{"formula": "orthorhombic La₂Rh₄ZnIn₅", "sg": "Cmmm", "xc": "PET-OMat-S (machine-learned potential)", "remark": "doubtful: the cell and its end members may not have kept one structure", "energy of mixing from LaRh2Zn3 and LaRh2In3 in the P6/mmm structure [meV/atom]": 7.158}